DFT results

Compound, Space group, Case, Method, Result
Ac2CoSi, R3m, -, r²SCAN+rVV10, density 7.53 g/cm³; energy above competing phases 74 meV/atom; cohesive energy 4.71 eV/atom; states at Fermi level 0.68 per eV per atom
triclinic Cd2 F2 H4 In1 O6 Tl1, "P1, No. 1", -, HSE06+D3, calculated least direct gap 3.00 eV; calculated band gap with spin-orbit coupling 2.81 eV; density 6.51 g/cm³; energy above competing phases 11 meV/atom
monoclinic B1 Ge15 Rh16, "Pm, No. 6", -, r2SCAN, magnetic moment 0.00 μB/atom
tetragonal Ga1 O4 Sb1, "I4_1md, No. 109", -, r2SCAN, formation energy -1.80 eV/atom
cubic Fe1 Ge1 Mn2, "F-43m, No. 216", (111) surface plane, r2SCAN, surface energy 1.70 J/m2
orthorhombic InS, -, -, PBEsol, binding energy of a hydrogen-like donor 11.6 meV; orbital radius of a hydrogen-like donor 32.9 Å; static permittivity that screens a point charge 18.6
monoclinic Mg1 N4 Si2 Zn1, "P2_1, No. 4", -, HSE06, formation energy -1.07 eV/atom
rock-salt MgSe, "Fm-3m, No. 225", -, HSE06 with spin-orbit coupling, excess of the least direct gap over the band gap by HSE06 with spin-orbit coupling 0.92 eV; narrowing of HSE06's band gap by spin-orbit coupling 0.15 eV